Calculated properties

r²SCAN+rVV10 gives InGa6Sb29 [P3m1] a formation enthalpy of -0.04 eV per atom.
r2SCAN meta-GGA predicts that Li3Au28Zn18In7 [R3] has a net magnetic moment μ of 0.00 μB per atom.